DFT results

compound, symmetry, case, method, remark, ΔBE(Mo 3d) vs. defect-free bulk [eV]
2H-MoS2, P63/mmc, "Nb on Mo's site, 2H polytype, at the measured lattice, charge -1, atom: Mo with 6 S at 2.40 to 2.41 Å, 3.2 Å from the defect", HSE06 ΔSCF on r²SCAN geometries, "such values missed their lab check, which had only other elements", -0.51